Crystal, Symmetry, Case, Method, Remark, Pair interaction energy (negative = attractive) [eV]
trigonal Zr2Ta2Se7S, No. 164, middle pair, PET-OMAD-S (machine-learned potential), doubtful: it includes the strain energy of another functional's geometry, 0.016
Pd8Al7Ir, P1, close pair, PET-OMAD-S (machine-learned potential), -, -0.249
triclinic SrHf14Si9, No. 1, far pair, SevenNet-l3i5 (machine-learned potential), -, 0.902
monoclinic Nb12Al13Co, No. 10, far pair, PBEsol, "doubtful: the cell, or its vacuum, may be too small for this result", 0.183
Ta2NbW5Ge2Si14, Amm2, close pair, CHGNet 0.3.0 (machine-learned potential), -, 0.049
orthorhombic CdIn5Al6N12, No. 38, close pair, r2SCAN, -, -0.011
triclinic Zn8AgSe9, No. 1, close pair, r2SCAN, -, -0.221
monoclinic Mg7CuSi4, No. 6, far pair, LDA, doubtful: it includes the strain energy of another functional's geometry, -0.111
monoclinic Mg7PbGe4, No. 8, far pair, r2SCAN, "doubtful: the cells may differ in a second way, such as a distortion that only some of them made, so their differences needn't come from the stated change", -1.053
triclinic Ba7Tl12Zn2S14, No. 1, middle pair, rVV10, -, -0.615
monoclinic ZrSc7Pt4Zn2, No. 8, middle pair, PET-MAD-S 1.6 (machine-learned potential), -, -0.098
Na6Ca3Ge3Se2Br16, P1, middle pair, PET-OMat-S (machine-learned potential), -, -0.950
orthorhombic Co8Ga7Ni, No. 65, middle pair, r2SCAN, "doubtful: the cells may be in different spin or electronic states, so their differences needn't come from the stated change", 0.197
orthorhombic Ti8Al7Ge, No. 69, middle pair, HSE06, doubtful: it includes the strain energy of another functional's geometry, 0.036
monoclinic Ru2Zn11In, No. 5, far pair, OFR2, doubtful: it includes the strain energy of another functional's geometry, -0.007
Ge3Bi12Si2Te19, P31m, middle pair, LDA, doubtful: it includes the strain energy of another functional's geometry, -0.534